{"compound": "KLiTaNbO6", "space_group": "R3", "method": "DFT (PBE)", "remark": "doubtful: it includes the strain energy of another functional's geometry", "mixing energy relative to KLiTa2O6 and KLiNb2O6 in the R3 structure [meV/atom]": -0.386}